First-principles data

According to DFT-r2SCAN, Hf6Ba8O19 (space group P4/nmm, tetragonal) has a computed band-gap energy of 0.0 eV.
According to DFT-HSE06, Nb2O3 (space group R-3c, rhombohedral) has a computed band-gap energy of 0.0 eV.
At the DFT-HSE06 level, Sc2Se3 (space group Ia-3, cubic) shows a computed band-gap energy of 2.0 eV. Measurements on Sc2Se3 (Fddd) find a band gap of 2.13 eV.
According to DFT-HSE06, Cd2Ca6As2S5 (space group R-3m, rhombohedral) has a computed band-gap energy of 1.6 eV.
According to DFT-HSE06, GeSi6N4 (space group P21) has a computed band-gap energy of 2.1 eV.
According to DFT-r2SCAN, RhPtLiO4 (space group P2/m, monoclinic) has a computed band-gap energy of 1.4 eV.
According to DFT-r2SCAN, NaLa2SbO6 (space group P21/c) has a computed band-gap energy of 4.6 eV.
At the r2SCAN+rVV10 level, Hf5In12Sc13CsSe36 (space group P-1, triclinic) shows a computed band-gap energy of 0.7 eV.
According to DFT-HSE06, ordered BeSe0.5S0.5 (space group I-42d, tetragonal) has a computed band-gap energy of 3.7 eV.
At the DFT-r2SCAN level, FeIrSi (space group Pnma) shows a computed band-gap energy of 0.0 eV.
At the r2SCAN+rVV10 level, GdO (space group P3m1, trigonal) shows a computed band-gap energy of 0.0 eV.
According to DFT-PBEsol, Pb4PtIr3O14 (space group R-3m) has a computed band-gap energy of 0.0 eV.
At the r2SCAN+rVV10 level, AsSe2 (space group C2, monoclinic) shows a computed band-gap energy of 1.2 eV.
At the DFT-HSE06 level, Al6ZnGeP8 (space group Cm, monoclinic) shows a computed band-gap energy of 1.4 eV.
At the HSE06+D3 level, WLiCsS4 (space group I-4, tetragonal) shows a computed band-gap energy of 2.8 eV.
According to DFT-HSE06, YCuMg3S5 (space group P3m1) has a computed band-gap energy of 1.1 eV.
At the DFT-r2SCAN level, VAg2RbSe3S (space group C2, monoclinic) shows a computed band-gap energy of 0.8 eV.
At the DFT-HSE06 level, MoVO5 (space group P4/n, tetragonal) shows a computed band-gap energy of 3.1 eV. Experimentally, MoVO5 (P4/n) has an optical gap of 0.9 eV (direct allowed plot, lower of two edges, photoacoustic spectroscopy).
At the DFT-r2SCAN level, Pd2InAl (space group P4/mmm) shows a computed band-gap energy of 0.0 eV.
According to DFT-HSE06, cristobalite-type PON (space group I2_12_12_1, orthorhombic) has a computed band-gap energy of 6.7 eV.
At the G0W0 with spin-orbit coupling level, ordered Ga0.75Al0.25N (space group Pm, monoclinic) shows a computed band-gap energy of 4.1 eV. Measurements on Ga0.75Al0.25N (alloy, amorphous) find an optical gap of 4.1 eV (film, from transmission cutoff near 300 nm, UV-visible transmission).
According to DFT-HSE06, TiPbAg3LiO6 (space group C2, monoclinic) has a computed band-gap energy of 2.2 eV.
According to DFT-HSE06, BaTiO3 (space group C2221) has a computed band-gap energy of 3.7 eV. Experiment gives BaTiO3 (P4mm) a band gap of 3.05 eV (approximate value).
According to DFT-HSE06, P15S2 (space group P-1) has a computed band-gap energy of 0.9 eV.
At the HSE06+D3 level, ordered AlSb0.5As0.5 (space group I-42d, tetragonal) shows a computed band-gap energy of 1.8 eV.
At the DD-RSH-CAM with spin-orbit coupling level, cubic TaKO3 shows a computed band-gap energy of 4.4 eV. When TaKO3 (Pm-3m) is measured, the band gap is 3.5 eV (perovskite, approximate).
According to DD-r2SCANH with spin-orbit coupling, InBH4 (space group P4_2/nmc, tetragonal) has a computed band-gap energy of 4.2 eV.
According to DFT-HSE06, AuAgRh2Mg4Sb4 (space group I-4, tetragonal) has a computed band-gap energy of 0.0 eV.
According to DFT-r2SCAN, AlN (space group Cmc2_1, orthorhombic) has a computed band-gap energy of 4.7 eV. In experiments on AlN (P63mc), the band gap is 6.23 eV (300 K).
At the DFT-HSE06 level, vaterite LuBO3 (space group C2/c) shows a computed band-gap energy of 7.4 eV.
At the DFT-HSE06 level, ZnTiN2 (space group Pmc21) shows a computed band-gap energy of 2.2 eV.
According to DFT-HSE06, Ti3Ac2O9 (space group P-3m1, trigonal) has a computed band-gap energy of 3.3 eV.